[DFT-HSE06] zircon (ZrSiO4), Si vacancy, spin magnetic moments of 1 and 0 μB in charge states -1 and -2, respectively, metastable in charge state -2 (remark: one charge is never the lowest (negative U); such values missed their lab check): relaxation energy (charge -1, from the geometry of charge -2) = 2.17 eV, relaxation energy (charge -2, from the geometry of charge -1) = 1.73 eV
[DFT-r2SCAN] non-crystalline In-Zn oxide of metal composition In:Zn = 2:1, In atom (bonded to 6 O; to 5 O without the defect; 2.56 Å from the defect) at interstitial H (charge +1; as a hydroxyl; nearest metals In at 2.6 Å, Zn at 2.6 Å, In at 2.7 Å, In at 2.7 Å and In at 3.0 Å) (remark: such values missed their lab check, which had only other elements; a learned potential made the glass; includes a lasting rearrangement of the glass): quadrupole coupling C_Q of ¹¹⁵In = 162 MHz, field-gradient asymmetry η = 0.53
[DFT-HSE06] zinc-blende GaAs (F-43m, No. 216), As vacancy adjacent to Be at the Ga position, net moment 1 μB in the +1 state and 0 μB in the 0 state, metastable atomic configuration in the +1 and 0 states (remark: one charge is never the lowest (negative U)): transition level above valence band (+1/0) = 0.08 eV, transition level below conduction band (+1/0) = 1.27 eV
[DFT-r2SCAN] 3C-SiC (F-43m, No. 216), Si vacancy adjacent to a C-on-Si antisite, 3C polytype, charge -1, Cs symmetry, local vibrational mode: the 2nd highest of 3, in a phonon gap (remark: its lab check passed, but had no case like this): harmonic wavenumber = 679 cm-1, harmonic wavenumber (¹³C in place of ¹²C at the defect's C) = 675 cm-1